* PdTe2 (space group Pa-3), S substituting for Te, 1 in 16: HSE03 calculated HOMO-LUMO energy gap ΔEHL 0.000 eV
* tricalcium divanadate (space group C2/m), Co incorporated on the vanadium sublattice, substitution level 1/8: GAM calculated HOMO-LUMO energy gap ΔEHL 0.809 eV
* Sn4Pb2Se5Te (space group P3m1), neutral Se-site vacancy (site 4 of 5), 36-atom supercell: AM05 (remark: doubtful: the cells may differ in a second way, such as a distortion that only some of them made, so their differences needn't come from the stated change) calculated HOMO-LUMO energy gap ΔEHL 0.172 eV
* In4P3As (space group I212121), Ge incorporated on the As sublattice, substitution level 1/4: HSEsol calculated HOMO-LUMO energy gap ΔEHL 0.000 eV, largest local magnetic moment (spin contribution) 0.235 μB
* Mg8SiGe3 (space group Pm-3m), neutral Ge interstitial, 24-atom supercell: DFT (LDA) calculated HOMO-LUMO energy gap ΔEHL 0.000 eV
* Hf-Au-Al compound Hf3Au2Al (space group Fd-3m), Ag incorporated on the Au sublattice, substitution level 1/8: DFT-HSE06 calculated HOMO-LUMO energy gap ΔEHL 0.000 eV
* CuAg2AsO4 (space group P1), Cl incorporated on the O sublattice (site 3 of 4), substitution level 1/16: TPSSh calculated HOMO-LUMO energy gap ΔEHL 0.637 eV, total spin magnetic moment of the cell 1 μB, largest local magnetic moment (spin contribution) 0.678 μB
* magnesium niobium oxide (Mg2Nb2O7) (space group P-1), neutral Mg on the Nb site (6-fold site), 44-atom supercell: DFT-r2SCAN calculated HOMO-LUMO energy gap ΔEHL 0.812 eV
* manganese aluminum silicide (Mn3Al9Si) (space group P63/mmc), Pb incorporated on the Al sublattice (13-fold site), substitution level 1/18: DFT-r2SCAN calculated HOMO-LUMO energy gap ΔEHL 0.000 eV
* Ag2HgSnTe4 (space group I-42m): vdW-DF3-opt2 calculated HOMO-LUMO energy gap ΔEHL 0.000 eV
* La3NPSb (space group P21/m), Y incorporated on the La sublattice (16-fold site), substitution level 1/12: optPBE-vdW calculated HOMO-LUMO energy gap ΔEHL 0.000 eV
* InGa2As3 (space group Pmm2), neutral As-on-In antisite, 24-atom cell: r²SCAN+D4 calculated HOMO-LUMO energy gap ΔEHL 0.000 eV
* Si (space group Ia-3), C substituting for Si, 1 in 64: DFT (LDA) calculated HOMO-LUMO energy gap ΔEHL 0.000 eV
* Sb2SeTe2 (space group P-1), neutral Sb-site vacancy (next to 2 Se and 4 Te), 30-atom supercell: BLYP+D3(BJ) calculated HOMO-LUMO energy gap ΔEHL 0.000 eV
* Cs2Cu3HfF12 (space group R-3m), neutral Cs interstitial, 36-atom cell: r²SCAN0 (remark: not the ground state) calculated HOMO-LUMO energy gap ΔEHL 0.000 eV, total spin magnetic moment of the cell 5 μB, largest local magnetic moment (spin contribution) 0.850 μB
* Hg3CdSe3Te (space group R3m), Bi incorporated on the Hg sublattice, substitution level 1/12: rev-vdW-DF2 calculated HOMO-LUMO energy gap ΔEHL 0.000 eV
* strontium iron niobate (space group P21/c): DFT-PBEsol (remark: not the ground state) calculated HOMO-LUMO energy gap ΔEHL 0.000 eV
* cesium cadmium vanadium chloride (CsCdVCl6) (space group P312), neutral Xe in an interstitial position, 27-atom supercell: TASK calculated HOMO-LUMO energy gap ΔEHL 0.749 eV
* MgMoN2 (space group P63/mmc), Ga substituting for Mg, 1 in 8: rev-vdW-DF2 calculated HOMO-LUMO energy gap ΔEHL 0.000 eV
* Ge3Si13 (space group P1), Al incorporated on the Ge sublattice (site 1 of 2), substitution level 1/6: GFN1-xTB (tight binding) calculated HOMO-LUMO energy gap ΔEHL 0.000 eV
* Al2Cu2SSe3 (space group C2), Co incorporated on the Cu sublattice, x_Co = 25%: DFT (LDA) calculated HOMO-LUMO energy gap ΔEHL 0.000 eV
* Cs-K-Cd-Pb compound CsKCdPb (space group Ama2): DFT (LDA) calculated HOMO-LUMO energy gap ΔEHL 0.145 eV
* palladium tin selenide (PdSnSe4) (space group C2/m), As incorporated on the Se sublattice (next to 2 Pd and 1 Sn), substitution level 1/24: HSE06+D3(BJ) calculated HOMO-LUMO energy gap ΔEHL 0.000 eV
* 1T-SnSe2 (space group P-3m1), V substituting for Sn, 25% V: GAM (remark: doubtful: the moment doesn't fit the electron count, so bands are partly filled on this k-mesh) calculated HOMO-LUMO energy gap ΔEHL 0.000 eV
* In4P2AsSb (space group P-4m2), neutral P on the Sb site, 32-atom supercell: vdW-DF-cx calculated HOMO-LUMO energy gap ΔEHL 0.000 eV
* GaBAs2 (space group P3m1), N incorporated on the As sublattice (site 3 of 6), substitution level 1/24: DFT-HSE06 calculated HOMO-LUMO energy gap ΔEHL 0.555 eV
* nickelous fluoride (space group Cmmm), Cu incorporated on the Ni sublattice, substitution level 1/8: DFT-HSE06 calculated HOMO-LUMO energy gap ΔEHL 3.901 eV, total spin magnetic moment of the cell 1 μB, largest local magnetic moment (spin contribution) 1.784 μB
* TiSi5C6 (space group R3), neutral C-site vacancy (site 1 of 4), 48-atom supercell: DFT-HSE06 calculated HOMO-LUMO energy gap ΔEHL 1.147 eV
* beta-dialuminium titanium pentaoxide, Ni incorporated on the Al sublattice, substitution level 1/12: DFT-PBEsol calculated HOMO-LUMO energy gap ΔEHL 0.742 eV
* NbSi7N8O4 (space group P1), distant dopant pair: HISS calculated HOMO-LUMO energy gap ΔEHL 2.773 eV, total spin magnetic moment of the cell 2 μB, largest local magnetic moment (spin contribution) 0.504 μB
* In6P4AsSb (space group P3m1), neutral In-site vacancy (site 1 of 6), 36-atom supercell: DFT-HSE06 (remark: doubtful: the moment doesn't fit the electron count, so bands are partly filled on this k-mesh) calculated HOMO-LUMO energy gap ΔEHL 0.000 eV, total spin magnetic moment of the cell 2 μB, largest local magnetic moment (spin contribution) 0.425 μB
* HfZr2SSe5 (space group P3m1), Cl substituting for Se (site 3 of 5), 1 in 20: OFR2 calculated HOMO-LUMO energy gap ΔEHL 0.000 eV